F in-diffusion at Si-terminated ZrSi2(021), cell axes with c < a < b, adsorbed F at 4.9 nm⁻² (3/cell), least-bound atom only, rest left on the surface, inward from its best surface site to its best site in the top 2.58 Å; BEEF-vdW on rescaled rev-vdW-DF2 geometries (remark: not checked against measurements; the saddle leads to a state with another adatom moved); overall activation barrier E_a (not ZPE-corrected) 3.67 eV
elementary step *SiF2I → *SiFI + *F on tetragonal-phase MoSi2(110) with mixed Mo/Si termination; harmonic transition-state theory on r2SCAN+rVV10//rev-vdW-DF2 (remark: the same calculation in rev-vdW-DF2 missed its lab check on barriers); lg(k_fwd/s⁻¹) at 200 °C 1.5; lg(k_fwd/s⁻¹) at 300 °C 3.4; lg(k_fwd/s⁻¹) at 400 °C 4.8; log10 of the backward rate constant in site⁻¹ s⁻¹ at 300 °C and unit coverages 11.7
Si–O bond cleavage by H2O in the gallium silicate cluster SiF3-OGa(OH)2(H2O) in aqueous solution, associative route in pure H₂O, 3 explicit waters in addition to the reactants; B3LYP-D4/C-PCM (remark: this method missed its lab check; the metal has fewer neighbors than in many solids, so may react far more easily than its film; the metal may hold too few waters; forms with a further bridge, which can be much lower, were left out); free energy difference at 25 °C between the two points that fix the ωB97M-V barrier (upper minus lower) 44.6 kJ/mol
the reaction Rh(cyclo[C(CH2)CHCHCHCH])* → Rh* + cyclo[C(CH2)CHCHCHCH]* on Rh(211); harmonic transition-state theory on r2SCAN+rVV10//rev-vdW-DF2 (remark: the same calculation in rev-vdW-DF2 missed its lab check on barriers; an adsorbate's ring lies on the surface, and has nearly left its metal; the slab's lower magnetic state isn't used); lg(k_fwd/s⁻¹) at 200 °C 7.7; lg(k_fwd/s⁻¹) at 300 °C 8.6; lg(k_fwd/s⁻¹) at 400 °C 9.3
tetragonal ZrSiO4 (I4_1/amd), substitutional B on the Zr site (BZr); G₀W₀@r2SCAN + r2SCAN relaxation energies (remark: the host's gap may be too narrow; the carriers probably lie mostly on the host's atoms; not converged with the cell's size; not checked against measurements); triple donor level (+3/+2) above E_v 1.14 eV
β-Si3N4(0001) surface terminated with 6.0 F and 6.0 NH per nm², ligand transfer F* + Hacac → acac* + HF, which hands acac to a top Si atom (originally bonded to 3 N and 1 F), A = 1.50 nm² per surface cell; r2SCAN+rVV10; zero-point energy correction to the activation barrier, relative to the adsorbed state -0.09 eV; ZPE correction to E_TS (referenced to separated reactants) -0.08 eV; zero-point vibrational energy correction to the adsorption energy before reaction 0.01 eV; zero-point vibrational energy correction to the overall reaction energy, separated reactants to separated products -0.11 eV
gas-phase protolysis Pt(CH3)2(cod) + (CH3)3CNH2 → Pt((CH3)3CNH)(CH3)(cod) + CH4, cod: 1,5-cyclooctadiene; PBE0-D3(BJ)//ωB97X-D3(BJ) (remark: the same calculation in ωB97M-V missed its lab check on activation energies); activation enthalpy at 298 K relative to the separated reactants on the singlet surface 149.6 kJ/mol
Si3N4/Al0.25Ga0.75N (polar faces), N atom (bonded to 2 Si at 1.72 to 1.76 Å and 1 Ga at 1.97 Å; 0.0 Å from the defect's centre; 1.3 Å into the amorphous Si3N4 from the interface at the metal face (0001) of Al0.25Ga0.75N) at an N dangling bond (backed by two Si and one Ga) (charge +1; 1.3 Å into the amorphous Si3N4 from the interface at the metal face (0001) of Al0.25Ga0.75N) in a stack; HSE06 (remark: one small model of the interface; includes a wider rearrangement of the stack); net charge on N from ground-state IAO population analysis -0.99 e
wurtzite GaN with Zn on 8.33% of the cation sites and Hf on 8.33% of the cation sites, (0001) film at -2% biaxial strain, one quasi-random Ga40Zn4Hf4N48 cell, uniform polarization reversal through the layered hexagonal structure; r²SCAN (remark: not checked against measurements); ferroelectric switching barrier 543.9 meV per formula unit; ΔE(reversed − initial), same dopant site occupancy 2.5 meV per formula unit; switched charge density along c divided by two (P_s) 136.0 μC cm⁻²
monoclinic ZrO2(-111) hydroxylated to 4.5 bridged OH groups/nm², C atom (bonded to 2 H, N and C) of intact adsorbed BuNH2, surface coverage 0.75 nm⁻²; r2SCAN ΔSCF on r2SCAN+rVV10 geometries (remark: not checked against measurements; a bond of the surface opens); core-level C 1s binding-energy shift (relative to C bonded to 2 H, N and C in gaseous BuNH2) -0.74 eV; initial-state part of the C 1s shift (relative to C bonded to 2 H, N and C in gaseous BuNH2) 0.51 eV; final-state (screening) part of the C 1s shift (relative to C bonded to 2 H, N and C in gaseous BuNH2) -1.25 eV
α-Al2O3 (R-3c), Ca on Al's site next to Mg on Al's site, charge -1, spin 1/2, about C1 symmetry, nucleus: Ca with 6 O at 2.08 to 2.33 Å, part of the defect, 2.12 Å from the atom with the most spin; r2SCAN on HSE06 geometries; C_Q(⁴³Ca) -4.94 MHz; spin-up minus spin-down electron count in the atom's Voronoi cell 0.018 electrons
reaction Ir(C2H4)2(Cp)* → Ir(C2H4)(Cp)* + C2H4* on Ir(211) precovered with 7.7 O per nm², lateral cell area: 1.82 nm²; RPBE//rev-vdW-DF2; intrinsic activation energy of the surface step, from the adsorbed reactant 0.80 eV; transition-state energy relative to the gas-phase reactant 0.57 eV
the aqueous conversion of [Ga(CH2N5)(CH3N5)(OH)2(H2O)] (trigonal bipyramidal, singlet, ligand bound by 2 ring N, protonated at ring N) to [Ga(CH3N5)2(OH)3] (trigonal bipyramidal, singlet, ligand bound by 2 ring N, protonated at ring N ×2), balanced by liquid water; ligand, in any protonation state: 5-aminotetrazolate; r2SCAN-D4/SMD//B3LYP-D4 with no outer waters (remark: not checked against measurements); standard Gibbs energy difference (products − reactants) at 25 °C 0.8 kJ/mol
orthorhombic titanium silicide TiSi2 (Fddd), unsupported 1.07-nm-thick nanosheet with (001) faces, made, axes chosen so that a < b < c, 5-atomic-layer slab, ordered chlorine overlayer on the upper surface, coverage 5.1 atoms nm⁻², 300 K, current in the [1-10] direction; PBEsol on rescaled r2SCAN geometries (remark: not checked against measurements); ballistic conductance per unit width for a Fermi level shift of -0.2 eV 5.98 G₀/nm; ballistic conductance per unit width for a Fermi level shift of -0.1 eV 4.90 G₀/nm; ballistic conductance per unit width for a Fermi level shift of +0.1 eV 4.73 G₀/nm; ballistic conductance per unit width for a Fermi level shift of +0.2 eV 5.73 G₀/nm
Sb substituting for Si at the coincidence interface of tetragonal WSi2(110) with N-terminated TiN(111), one solute atom per 0.71 nm², with TiN strained 1.2% and 0.4% to fit a 4:9 surface-cell match at 0.2° rotation; RPBE (remark: not checked against measurements; an idealized interface, with no sites tried inside the TiN); solute segregation energy to the energetically preferred site from a substitutional site in bulk WSi2 (negative if bound) -1.82 eV
wurtzite GaN (P6_3mc), vacancy–F complex (V_Ga–F_i), total magnetic moment 2 μB for q = 0 and 1 μB for q = -1; HISS (remark: the same atoms are lower as another defect; the spin is unsure; from an extrapolated curve; such barriers missed their lab check, and real ones can be far lower); ΔE_b for electron capture, q = 0 (classical, from potential energy curves along the configuration coordinate) 0.53 eV; E_b,p (classical, CC diagram, q = -1 before capture) 0.66 eV